* Si dangling bond (backed by two C and one N) with added H near the interface of nitrided SiO2 on 4H-SiC(11-20), 0.7 Å into the 4H-SiC from interface 1: HISS (remark: one site in one model; shallow levels aren't counted; a lower structure may be missing) stable charge state q for all Fermi levels in the 4H-SiC gap 0.00 e